Simulation summary

Task: estimate the DFT-LDA result for NaLiMn₂Cl₆ (No. 146).
Answer: volume 20 Å³ per atom

Task: estimate the r2SCAN meta-GGA result for Ga4PSb3 (R3m).
Answer: lattice constant a 4.224 Å and lattice constant c 41.38 Å

Task: estimate the HSE06 hybrid DFT result for MgHg₂MnTe₄ (No. 115).
Answer: largest spin moment on one atom 4.659 μB

Task: estimate the r2SCAN meta-GGA result for a neutral Y-on-Sc antisite (next to 12 Sc) in YSc₄ (No. 139) (25-atom cell).
Answer: density of states within about 0.4 eV of the Fermi level 1.753 states/eV per atom

Task: estimate the PBEsol+SOC result for CsGdMnSe3 (Cmcm) (remark: not the ground state; doubtful).
Answer: largest spin moment on one atom 6.794 μB and largest orbital moment on one atom, in size 0.025 μB

Task: estimate the HSE06 hybrid DFT result for the (110) facet of Hf₄MoPd (No. 123) (9.4 Å film).
Answer: work function 4.3 eV

Q: What does r2SCAN meta-GGA give for S at the Se position in rock salt CdSe (1 in 27)?
A: The lattice constant a is 5.678 Å, the mean distance from the doped site to its 6 nearest neighbours is 2.778 Å and the change in volume per atom is -0.413 %.

Q: What does r2SCAN meta-GGA give for HfCrRuAl (No. 216)?
A: The lowest optical phonon at the zone centre (negative if imaginary) is 195.9 cm⁻¹.

Task: estimate the PET-OMAD-S (machine-learned potential) result for Pt₂AsN₃ (No. 4).
Answer: volume 12 Å³ per atom

Task: estimate the r2SCAN meta-GGA result for the (11-20) facet of SrMnF₆ (No. 166) (10.7 Å film).
Answer: net moment 0.4 μB per atom

Q: What does DFT (PBEsol) give for the (110) facet of FePtCu (No. 44) (8.6 Å film)?
A: The net moment is 1.1 μB per atom.

Task: estimate the DFT-LDA result for a (0001)-oriented film of Fe₇Ni₂ (about 7 Å thick ({111} on the underlying cubic axes), with Co for the outermost Fe).
Answer: net moment 2.0 μB per atom